DFT results

Calculations on InGa₃Te₄ [P3m1] with PET-MAD-S 1.6+D3(BJ) (machine-learned potential) yield an elastic constant C44 of 10.82 GPa.
With MACE-MPA-0+D3(BJ) (machine-learned potential), we obtain for In₂SeS [P-3m1] an elastic constant C44 of 9.61 GPa and a Voigt-Reuss-Hill Poisson ratio ν_VRH of 0.286.